DFT results

HSE06-D3(BJ)//r²SCAN+rVV10 run on fluorinated m-ZrO2(-111), F areal density 18.0 × 10¹⁴ cm⁻², reaction Zr(CH3COO)4* → Zr vacancy + Zr(CH3COO)4(g) at a top Zr atom (originally bonded to 6 F; already out on the surface, 6.4 Å from its lattice site), in a rebuilt form of the surface, 1.33 nm² cell (remark: not checked against measurements; includes a rearrangement of the surface; the surface has many rebuilt forms, and lower ones may exist; the surface is metastable, as it has a lower form) finished: energy required for desorption of the etch product = 4.42 eV
rev-vdW-DF2//r²SCAN+rVV10 run on β-ZrF4 (-111) surface, reaction Zr(NMe2)4* → Zr vacancy + Zr(NMe2)4(g) at a top Zr atom (originally bonded to 6 F), 1.80 nm² cell (remark: not checked against measurements; a state may be metastable) finished: energy required for desorption of the etch product = 2.25 eV